DFT results

gas-phase reaction Y(OiPr)3 + NH3 → Y(NH2)(OiPr)2 + iPrOH by ωB97M(2)//PBE0-D3(BJ) (remark: not checked against measurements) → ΔrH(298 K) 82.4 kJ mol⁻¹
gas-phase formation of Co(NH2NH)(CO)3 and CH3CHCH2 from Co(CH2CHCH2)(CO)3 and N2H4 by protonolysis by PW6B95-D3(BJ)//ωB97X-D3(BJ) (remark: the same calculation in ωB97M-V missed its lab check on transition metals' reaction enthalpies) → reaction enthalpy ΔH_r (298 K) 27.6 kJ mol⁻¹